Computed values

SiO₂ layer on Si₀.₇₅Ge₀.₂₅(001) strained to match silicon in-plane, Si dangling bond (backed by two Si and one Ge, a model of the Pb1 centre) near the interface, 1.0 Å into the Si0.75Ge0.25 from interface 1, total charge 0, reaction: Si-H + HCl → Si-Cl + H2 by RPBE (remark: one path at one site in one model; not checked against measurements) → IS energy vs. isolated neutral passivated site + HCl(g) 1.44 eV, energy at the top of the reaction barrier, taking the isolated uncharged passivated site plus HCl in vacuum as zero 2.49 eV, E_final − [E(isolated neutral passivated site) + E(HCl, gas)] 1.70 eV, ΔE(∞), reactants and products each at infinite separation 0.57 eV
a-InGaO (In:Ga = 1:1), O atom (bonded to 2 In and 1 Ga; 3.96 Å from the defect) at an O vacancy (charge 0; the missing O was bonded to 3 Ga; nearest metals Ga at 1.5 Å, Ga at 1.6 Å, Ga at 2.4 Å, In at 3.4 Å and Ga at 3.4 Å) by r2SCAN (remark: such values missed their lab check; a learned potential made the glass) → C_Q(¹⁷O) 4.00 MHz, EFG asymmetry parameter η 0.36
SiH2Cl2 adsorbed on bare Ni(100), coverage 1.04 per nm², reacted: split into SiH (on Ni), H (on Ni) and 2 × Cl (on Ni), 1 Si-H and 2 Si-Cl bonds opened by r2SCAN+rVV10 (remark: this method missed its lab check; other products may be lower) → ΔE_ads, reactive, from the gas phase (exothermic < 0) -4.68 eV
Nb in place of one Rh atom 0.5 Å below the Si-terminated MnP-type RhSi(011) surface, axes b < a < c by RPBE on rescaled rev-vdW-DF2 geometries (remark: the same calculation in rev-vdW-DF2 missed its lab check on pure metals) → substitutional formation energy E_form (Nb supplied by solid niobium, Rh removed to solid rhodium) 1.85 eV, ΔE_seg (this site minus the equivalent site at 3.3 Å depth) 0.21 eV
fcc Al Σ3(111)[11̄0] symmetric tilt GB (coherent twin) with F solute, solute in place of Al, solute density per area 7.24 nm⁻² by r2SCAN + Landauer transport (remark: this method missed its lab check on pure metals' clean boundaries; the solute hardly binds there; the solute's site lies off the boundary plane; the solute changed the boundary's structure; may not be converged) → solute contribution to the specific grain boundary resistance 0.854 fΩ m², Sharvin-corrected specific resistance 0.990 fΩ m², mean reflection coefficient for electrons 58.0 %, area-normalised Landauer conductance, G/A 0.5859 ×10¹⁵ S/m²
a-InGaO (In:Ga = 1:2), O atom (neighbours Ga at 1.83 Å (which has 4 O), Ga at 1.89 Å (4 O), Ga at 1.99 Å (5 O); 2.67 Å from the defect) at interstitial H (charge -1; as H on metal; nearest metals In at 1.8 Å, Ga at 1.9 Å, Ga at 2.6 Å, In at 2.7 Å and Ga at 3.2 Å) by LAK on r2SCAN geometries (remark: such values missed their lab check; a learned potential made the glass; usually not the lowest form at this charge) → C_Q(¹⁷O) 5.94 MHz, EFG asymmetry parameter η 0.39
aqueous conversion of [Fe(C2H3O2)(OH)(H2O)4] (octahedral, quintet, ligand bound by 1 carboxyl O) to [Fe(C2H3O2)(OH)(H2O)3] (trigonal bipyramidal, quintet, ligand bound by 1 carboxyl O), balanced by liquid water; ligand, in any protonation state: acetate by ωB97M-V/SMD//B3LYP-D4 with no outer waters (remark: not checked against measurements) → standard free energy change ΔG° at 25 °C -3.0 kJ mol⁻¹
clean InP(110) slab, band of the In-N stretch of N bonded to two C and In (mixed with the skeletal bend at N bonded to two C and In; one mode per cell) at the reacting site after the step SiMe3(NMe2) → SiMe3* + NMe2*, cell area 1.5 nm² by rev-vdW-DF2 (remark: the product may have lower forms) → average length of the stretching bonds 2.104 Å
a-InZnO (In:Zn = 5:1), O atom (bonded to 2 In and 1 Zn; 2.58 Å from the defect) at an O vacancy holding two H (charge 0; as two H on metals; the missing O was bonded to 3 In; nearest metals In at 2.0 Å, In at 2.1 Å, In at 2.2 Å, In at 3.3 Å and Zn at 3.3 Å) by HSE06 on r2SCAN geometries (remark: such values missed their lab check; a learned potential made the glass) → C_Q(¹⁷O) 4.90 MHz
rearranged form of bare β-Si3N4(0001), one impact of a neutral 50 eV Ar atom, incident at 30° from the normal, on a line that passes 0.99 Å from N 1.7 Å below the top and 1.98 Å from Si 1.9 Å below the top, slab at 0 K, depths below the host's highest atom, negative above it by r2SCAN molecular dynamics (remark: one trajectory, not a mean) → instantaneous penetration depth of the projectile at 29.4 fs 1.14 Å, instantaneous penetration depth of the projectile at 30.5 fs 1.20 Å, instantaneous penetration depth of the projectile at 63.5 fs 1.69 Å, instantaneous penetration depth of the projectile at 130.8 fs 0.77 Å, instantaneous penetration depth of the projectile at 176.8 fs -0.99 Å, instantaneous penetration depth of the projectile at 215.7 fs -2.84 Å
regular Si-Si bond with 2 added H in the interfacial region of Si₄O₅N₂ on Si(001), 0.1 Å deep in a-Si₄O₅N₂, measured from interface 2 by HISS (remark: one site in one model; a metastable level in HSE06; the passivant doesn't stay bonded at the defect; the defect moves or rebonds away from this site; includes a wider rearrangement of the stack; the same calculation in HSE06 missed its lab check) → (+2/+1) charge transition level above the Si VBM 0.63 eV
gas-phase oxidative addition of GeH₄ to Ir(acac)(CO)₂ to give IrH(GeH₃)(acac)(CO)₂, acac: acetylacetonate by r2SCAN-D4//ωB97X-D3(BJ) (remark: the same calculation in ωB97M-V missed its lab check on transition metals' reaction enthalpies) → enthalpy of reaction at 298 K -30.6 kJ mol⁻¹
amorphous HfO₂/amorphous SiO₂ heterostructure, O atom (bonded to 1 Si at 1.64 Å and 2 Hf at 2.26 to 2.33 Å; 2.6 Å from the defect's centre; 1.0 Å into the amorphous HfO2 from the interface) at interstitial H (charge -1; 1.5 Å into the amorphous SiO2 from the interface) in a stack by r2SCAN ΔSCF on HSE06 geometries (remark: atoms' shifts narrowly missed their lab check; one small model of the interface) → O 1s chemical shift from the average binding energy in the bulk-like region of the amorphous HfO₂ in the absence of the defect 0.15 eV
Ta₄N₃ (I4/mmm, No. 139), Cᵢ migration, the diffusing carbon pushes a host nitrogen atom off its site and takes its place along the way by PBEsol on rescaled r2SCAN geometries (remark: not checked against measurements; a lower path may have been missed) → activation energy for migration in the (001) plane neglecting zero-point energy 4.41 eV, migration energy E_m within the (001) plane including r2SCAN ZPE 4.38 eV
zirconium monosilicide (ZrSi) (Cmcm, No. 63), Si excess of 0.2 at.% by r2SCAN + transition-state theory with r2SCAN vibrations (remark: this method missed its lab check on diffusion in compounds; a lower path may exist) → D_0,b(formula unit), net transport, not tracer 0.1 cm²/s
Ta₂O₅ with an amorphous structure, reaction Ta-O + H2S → Ta-SH + H-O of one molecule with one Ta-O bond, typical-bond average, N = 3 by rev-vdW-DF2 on r2SCAN+rVV10 geometries (remark: the same calculation in r2SCAN+rVV10 missed its lab check on reaction energies; a learned potential made the glass; the search is unsure in glasses with a metal; many such bonds gave no path; at some sites the attacked bond doesn't fully break) → energy of the product minus that of the free molecule plus the empty glass 1.39 eV
amorphous SiO₂ with an OH coverage of 4.1 nm⁻², etch step (*O)SiF3 + HF(g) + NH3(g) → *OH + NH3(g) + SiF4(g) (HF breaking the last Si-O back bond, with NH3 as the proton's relay; once the site has reacted with 1 HF), initial bond lengths at one Si site: Si–F 1.56, 1.57, 1.57 Å, Si–O 1.59 Å, cell area 1.45 nm² by ωB97M-V//r2SCAN+rVV10 (remark: not checked against measurements; one patch of a glass that a learned potential made; one site of one small amorphous model; the product is barely a minimum; the surface is metastable, as it has a lower form) → energy change from the separated reactants to the products as adsorbed, desorption not included -0.99 eV
shorted capacitor of tetragonal (P4mm) PbZr0.5Ti0.5O3 (001) between Ru(0001) electrodes, 11 cation planes thick, ending in (Zr,Ti)O2, ordered alloy, hcp Ru strained to fit the film, abrupt single-domain model by PBEsol on r2SCAN+rVV10 geometries (remark: the same calculation in r2SCAN+rVV10 missed its lab check; includes any change in the interface's bonding) → Δφ_Bn on switching P from pointing toward the electrode to pointing away from it 0.24 eV
HCN adsorbed on Pt(111) by r2SCAN+rVV10//rev-vdW-DF2 (remark: the same calculation in rev-vdW-DF2 missed its lab check) → chemisorption or physisorption energy (negative if bound) -1.36 eV, ΔE_f (vs. CH₄(g), NH₃(g), H₂(g)) 2.23 eV
bare Pnma-NiSi(010) (shortest cell edge along b), C atom (bonded to 3 C and O) of intact adsorbed tBuOH, surface concentration Γ = 0.89 nm⁻² by r2SCAN ΔSCF on r2SCAN+rVV10 geometries (remark: not checked against measurements; the thin slab distorts; the surface is metastable, as it has a lower form) → core-level C 1s binding-energy shift (relative to C bonded to O and 3 C in gaseous tBuOH, after adding the adsorbate-free surface's work function) -0.07 eV, initial-state part of the C 1s shift (relative to C bonded to O and 3 C in gaseous tBuOH, after adding the adsorbate-free surface's work function) 2.12 eV, final-state (screening) part of the C 1s shift (relative to C bonded to O and 3 C in gaseous tBuOH, after adding the adsorbate-free surface's work function) -2.19 eV
monoclinic ZrO2 (P21/c), Ge on Zr's site next to Sr on Zr's site, charge -1, spin 1/2, about C1 symmetry, nucleus: O with 1 Ge at 1.85 Å, 1 O at 2.12 Å, 1 Zr at 2.17 Å and 1 Sr at 2.54 Å, 2.12 Å from the atom with the most spin by DD-PBE0 on HSE06 geometries (remark: this charge is never the stable one) → Fermi contact hyperfine coupling a_iso of ¹⁷O -61.8 MHz, anisotropic part b of the ¹⁷O hyperfine interaction (A∥ = a_iso + 2b) -76.9 MHz, ¹⁷O quadrupolar coupling constant C_Q 7.86 MHz, Voronoi spin population of the atom 0.475 electrons
Ru substituting for Cu at the Σ5 (310)[001] symmetric tilt grain boundary in θ-CuAl2, 1.1 solute atoms per nm² by PBEsol + Landauer transport (remark: the same calculation in r2SCAN missed its lab check on pure metals' clean boundaries; may include another fault beside the boundary; the solute hardly binds there; the solute's site lies off the boundary plane; may not be converged) → solute contribution to the specific grain boundary resistance 0.096 fΩ m², Sharvin-corrected specific resistance 0.543 fΩ m², mean reflection coefficient for electrons 34.2 %, area-normalised Landauer conductance, G/A 0.6296 ×10¹⁵ S/m²
an O vacancy near the interface of SiO2 on the polar faces of Al0.25Ga0.75N, 1.4 Å into the amorphous SiO2 from interface 1, the metal face, (0001), of Al0.25Ga0.75N against SiO2, at a site bonded to 1 Ga + 2 Si, Fermi level at the VBM of Al0.25Ga0.75N, against O2 molecules by HSE06 (remark: one site in one model; includes a wider rearrangement of the stack; not checked against measurements) → E_f (q = -1) 8.63 eV, E_f (q = -2) 11.58 eV
aqueous oxidation of the Si-Si bond of SiF3-SiH2CH3 (a cluster model of carbon-doped silicon) by H2O2, microsolvated by 3 additional H2O, c(etchant) = 1 mol/L, oxidation in multiple steps by DLPNO-CCSD(T)/CBS//B3LYP-D4 plus ωB97M-V/SMD solvation (remark: this method missed its lab check; the change with temperature is unreliable) → log₁₀(k_TST/s⁻¹) per bond (80 °C, [etchant] = 1 M) 0.1
reaction Ti(N(CH3)2)3Cp(g) + 4 Al(CH3)3(g) + 9/2 H2(g) → Al3Ti(s) + AlCp(g) + 3 HCN(g) + 15 CH4(g) by RPBE//rev-vdW-DF2 (remark: this method missed its lab check, putting depositions too far uphill) → reaction energy (electronic) -4.98 eV, ΔG at 200 °C with each gas at 1 bar -9.94 eV, ΔG at 300 °C with each gas at 1 bar -11.01 eV, ΔG at 400 °C with each gas at 1 bar -12.04 eV
clean monoclinic HfO₂(001) surface, surface O atom (bonded to 2 Hf, and to Si of the adsorbate; 0.5 Å below the adsorbate-free surface's top heavy atom) beside intact adsorbed Si(OEt)4, surface concentration Γ = 0.95 nm⁻² by r2SCAN on r2SCAN+rVV10 geometries (remark: the surface is metastable, as it has a lower form; partly dissociated, with a bond stretched by over 18%; at best metastable, as a reacted form is lower) → O Bader charge (ground state) -1.48 e, Bader charge of O with the core hole (hole charge included) -0.87 e
Si vacancy with added 2 H near the interface of pseudomorphic Si0.5Ge0.5 on Si(001), 3.4 angstroms inside the silicon from interface 1 by r2SCAN (remark: one site in one model; the same calculation in HSE06 missed its lab check) → thermodynamic charge transition level ε(0/-1) referenced to the Si₀.₅Ge₀.₅ valence band maximum 0.17 eV
Mo–Br bond scission in MoBr* to give Mo* and Br* on Si-terminated tetragonal MoSi₂(112) in the presence of 12.1 preadsorbed O per nm², surface cell area 1.24 nm² by harmonic transition-state theory on rev-vdW-DF2 (remark: this method missed its lab check on clean surfaces' barriers; the surface itself rearranges; the layer rearranges into a higher form than its reference, and a lower one may exist; an adsorbed atom has sunk below the surface; the layer has a lower arrangement that the search missed; may include a further rebuilding of the surface) → base-10 logarithm of the per-site reverse rate constant in s⁻¹ at 300 °C and unit coverages 6.4
•C≡Si3 center with H added close to the SiO₂/4H-SiC{0001} interface of model 4, 4H-SiC(0001̄) C-face/SiO₂, interface no. 2, 0.9 Å on the semiconductor side by HSE06 (remark: one site in one model) → net spin moment, q = 0 0.00 μ_B
a-InGaZnO (In:Ga:Zn = 2:1:1), O atom (bonded to 2 In and 2 Zn; 3.52 Å from the defect) at an O vacancy with one H 2.6 Å away (charge -1; as H on metal; the missing O was bonded to 2 In and 2 Zn; the metals nearest to the vacant site are Zn at 1.6 Å, In at 1.9 Å, In at 2.1 Å, Zn at 2.5 Å and Zn at 3.5 Å) by LAK on r2SCAN geometries (remark: such values missed their lab check; a learned potential made the glass; metals trap two of the electrons, and in HSE06 such forms are almost never as stable as charge +1) → C_Q(¹⁷O) -2.56 MHz
a bilayer of WSSe (Se-W-S from the bottom) on WSSe (S-W-Se from the bottom) sliding from AbA BcB to AbA CaC stacking, under a vertical pressure of 8 GPa, sites lettered from the bottom, anions in capitals by rev-vdW-DF2 (remark: the same calculation in r2SCAN+rVV10 missed its lab check; sensitive to the choice of valence shells) → Frenkel–Kontorova soliton width for a shear wall 2.12 nm
Si (Fd-3m) with Be on 3.12% of the Si sites (1.5×10²¹ cm⁻³), periodic array of neutral dopants, at the undoped r2SCAN lattice, no spin-orbit coupling by HSE06 on r2SCAN geometries (remark: not checked against measurements) → number of free holes per dopant atom 2, calculated host bandgap before doping 1.142 eV